Computed values

Mo₄GeC₂P in No. 187 by PET-OMat-S (machine-learned potential) (remark: without LO-TO splitting) => top optical phonon 566 cm⁻¹
SnZnCu₂S₂Se₂ in No. 1, P1 order with 50% unlike pairs by PBEsol => volume 21.1 Å³ per atom
A15 AuV₃ in No. 223, -0.75% biaxial strain in the (111) plane by r²SCAN => density of states within about 0.2 eV of the Fermi level 1.588 states/eV per atom, energy relative to the unstrained cell 1.301 meV/atom, mean in-plane stress, positive in tension -1.880 GPa
CoRh₈ in No. 139, at 8 GPa by PBEsol => net moment 0.14 μB per atom
Au₂GeSe₃ in No. 9 by PET-OMAD-S (machine-learned potential) => lowest optical phonon at the zone centre (negative if imaginary) 26.10 cm⁻¹
Ti3PbO in Pm-3m by r²SCAN => energy of formation -1.13 eV per atom
AlPtYGe in No. 63 by BEEF-vdW => volume 19.7 Å³ per atom
Y3NiCd2 in P-3m1 by PBEsol+DMFT => largest lasting moment of a d shell in the paramagnet 0.119 μB, largest instantaneous moment of a d shell 1.028 μB, mass enhancement of the quasiparticles 1.122